compound  case  theory  remark  result
one chlorine atom introduced into the amorphous Ta4N5 structure  before zero-point correction, for one supercell, atom in its lowest-energy position 2.41 Å, 2.74 Å, 2.81 Å and 2.99 Å from four nearby Ta atoms  r2SCAN  not checked against measurements; a most stable site has a host atom moved to another place, and a lower one may have been missed; a learned potential made the glass  ΔE_sol per atom from Cl2(g) at the lowest-energy site -1.77 eV
one boron atom introduced into the amorphous TiN structure  zero-point energy omitted, average of the model structures  PBEsol on rescaled r2SCAN geometries  not checked against measurements; the glass itself settled at a site, which makes this unsure; a most stable site has a host atom moved to another place, and a lower one may have been missed; a learned potential made the glass  per-atom solution energy at the ground-state site, relative to α-rhombohedral boron -0.33 eV
one sulfur atom introduced into the amorphous Ru50Ta50 structure  zero-point energy omitted, average of the model structures  RPBE on rescaled r2SCAN geometries  not checked against measurements; a learned potential made the glass  solution energy per atom at the energetically most favourable site, relative to spin-triplet S2(g) -1.50 eV
one oxygen atom introduced into the amorphous Ru46W28N26 structure  before zero-point correction, for one supercell, atom in its lowest-energy position 2.08 Å, 2.09 Å, 2.12 Å and 2.29 Å from four nearby W atoms  r2SCAN  not checked against measurements; a most stable site has a host atom moved to another place, and a lower one may have been missed; a learned potential made the glass  solution energy per atom at the energetically most favourable site, relative to spin-triplet O2(g) -2.16 eV
one oxygen atom introduced into the amorphous Ti47N33O20 structure  before zero-point correction, for one supercell, atom in its lowest-energy position 1.97 Å, 1.98 Å, 2.08 Å and 2.19 Å from four nearby Ti atoms  RPBE on rescaled r2SCAN geometries  not checked against measurements; the glass itself settled at a site, which makes this unsure; a most stable site has a host atom moved to another place, and a lower one may have been missed; a learned potential made the glass  solution energy per atom at the energetically most favourable site, relative to spin-triplet O2(g) -4.52 eV
one chlorine atom introduced into the amorphous TaC structure  in one cell, at the most stable site, with nearby atoms Ta 2.57, Ta 2.57, Ta 2.60, Ta 2.61, C 2.84, C 2.90 Å away, without zero-point energy  r2SCAN  not checked against measurements; the glass itself settled at a site, which makes this unsure; a most stable site has a host atom moved to another place, and a lower one may have been missed; a learned potential made the glass  ΔE_sol per atom from Cl2(g) at the lowest-energy site -0.54 eV
one fluorine atom introduced into the amorphous Ta4N structure  one cell, deepest site, neighbors: Ta (2.06 Å), Ta (2.16 Å), Ta (2.19 Å), ZPE excluded  PBEsol on rescaled r2SCAN geometries  not checked against measurements; a most stable site has a host atom moved to another place, and a lower one may have been missed; a learned potential made the glass  ΔE_sol per atom from F2(g) at the lowest-energy site -2.66 eV
an extra O atom in amorphous MoN  in one cell, at the most stable site, with nearby atoms Mo 2.11, Mo 2.12, Mo 2.12, Mo 2.15 Å away, without zero-point energy  r2SCAN  not checked against measurements; a most stable site has a host atom moved to another place, and a lower one may have been missed; a learned potential made the glass  solution energy per atom at the energetically most favourable site, relative to spin-triplet O2(g) -3.16 eV
one oxygen atom introduced into the amorphous TiN structure  one cell, deepest site, neighbors: Ti (1.94 Å), Ti (1.94 Å), Ti (2.01 Å), ZPE excluded  r2SCAN  not checked against measurements; the glass itself settled at a site, which makes this unsure; a most stable site has a host atom moved to another place, and a lower one may have been missed; a learned potential made the glass  solution energy per atom at the energetically most favourable site, relative to spin-triplet O2(g) -5.37 eV
one carbon atom introduced into the amorphous Ti42C17N41 structure  in one cell, at the most stable site, with nearby atoms C 1.32, Ti 2.12, Ti 2.13, Ti 2.14, Ti 2.29 Å away, without zero-point energy  r2SCAN  not checked against measurements; a most stable site has a host atom moved to another place, and a lower one may have been missed; a learned potential made the glass  dissolution energy at the most stable site, per atom, with diamond as reference 0.37 eV
one sulfur atom introduced into the amorphous WN structure  before zero-point correction, for one supercell, atom in its lowest-energy position 2.33 Å, 2.39 Å, 2.46 Å and 2.68 Å from four nearby W atoms  PBEsol on rescaled r2SCAN geometries  not checked against measurements; the glass itself settled at a site, which makes this unsure; a most stable site has a host atom moved to another place, and a lower one may have been missed; a learned potential made the glass  solution energy per atom at the energetically most favourable site, relative to spin-triplet S2(g) -1.48 eV
an extra Br atom in amorphous WN  in one cell, at the most stable site, with nearby atoms W 2.55, W 2.73, N 2.79, N 2.81, W 2.84, N 2.88 Å away, without zero-point energy  r2SCAN  not checked against measurements; a most stable site has a host atom moved to another place, and a lower one may have been missed; a learned potential made the glass  ΔE_sol per atom from Br2(g) at the lowest-energy site 0.29 eV
an extra C atom in amorphous Ta50Si20N30  mean over cells, without zero-point energy  r2SCAN  not checked against measurements; a cell of the glass isn't fully settled; a most stable site has a host atom moved to another place, and a lower one may have been missed; a learned potential made the glass  dissolution energy at the most stable site, per atom, with diamond as reference -0.56 eV
one fluorine atom introduced into the amorphous Ta50Si20N30 structure  in one cell, at the most stable site, with nearby atoms Ta 2.07, Si 2.48, Ta 2.63 Å away, without zero-point energy  RPBE on rescaled r2SCAN geometries  not checked against measurements; the glass itself settled at a site, which makes this unsure; a learned potential made the glass  ΔE_sol per atom from F2(g) at the lowest-energy site -3.09 eV
one argon atom introduced into the amorphous Ru50Ta50 structure  in one cell, at the most stable site, with nearby atoms Ru 2.44, Ru 2.67, Ta 2.67, Ru 2.75, Ta 2.75, Ta 2.77 Å away, without zero-point energy  PBEsol on rescaled r2SCAN geometries  not checked against measurements; a site's energy may be too low, if the glass itself settled; a most stable site has a host atom moved to another place, and a lower one may have been missed; a learned potential made the glass  minimum solution energy per Ar atom, referenced to gaseous Ar 5.96 eV
one oxygen atom introduced into the amorphous NbN structure  one simulation cell, preferred (lowest-energy) site, with Nb at 2.09, 2.17, 2.19, 2.26, 2.35 Å, ZPE neglected  PBEsol on rescaled r2SCAN geometries  not checked against measurements; a cell of the glass isn't fully settled; a learned potential made the glass  solution energy per atom at the energetically most favourable site, relative to spin-triplet O2(g) -4.03 eV